Calculated properties

Within HSE06 hybrid DFT, the (100) surface of AgSbS2 in P4mm (8.2 Å film) is found to have a calculated bandgap energy of 0.81 eV. Measurements on bulk AgSbS2 (phase not stated) find a band gap of 1.73 eV.
A (110) slab of cubic FeLiCs₂Cl₆ in Fm3̄m, No. 225 (7.1 Å film) was studied in GGA-PBEsol (remark: not the ground state), where its calculated bandgap energy equals 0.76 eV.
Within HSE12s, the (010) surface of Pt2AuZn6 in C2/m (7.6 Å film) is found to have a calculated bandgap energy of 0.00 eV.
Within HISS, a 2D sheet of monoclinic Bi₂Sb₂S₃Te₃ in P2/m, No. 10 (2 layers) is found to have a calculated bandgap energy of 0.59 eV.
Within HSE06 hybrid DFT, tetragonal PtCo₃ in I4/mmm, No. 139 is found to have a calculated bandgap energy of 0.00 eV.
Within r2SCAN meta-GGA, a (010) slab of monoclinic Nb₆Ti₂Zr in C2/m, No. 12 (9.2 Å film) is found to have a calculated bandgap energy of 0.00 eV.
Within GGA-PBEsol, monoclinic TiSi₂ in P2₁/m, No. 11 is found to have a calculated bandgap energy of 0.00 eV. Experimentally, TiSi2 (ε) has a band gap of 0 eV (metallic, no gap).
triclinic AlTiBr₅Cl in P1, No. 1 was studied in r2SCAN meta-GGA (remark: doubtful), where its calculated bandgap energy equals 0.50 eV.
Within vdW-DF3-opt1, the (11-20) surface of BeZn3Se4 in R3m (9.7 Å film) is found to have a calculated bandgap energy of 1.93 eV.
A (010) slab of monoclinic CaKBrI₂ in P2₁/m, No. 11 (9.2 Å film) was studied in HISS+SOC, where its calculated bandgap energy equals 4.94 eV.
A (101̄1)-oriented film of Sn₄Pd₂Ir (about 11 Å thick (on the ordered crystal's own axes), with Ge for the outermost Sn) was studied in HSE06 hybrid DFT, where its calculated bandgap energy equals 0.00 eV.
Within r2SCAN meta-GGA, a (100) slab of tetragonal ZnFe₈ in I4/mmm, No. 139 (8.4 Å film) is found to have a calculated bandgap energy of 0.00 eV.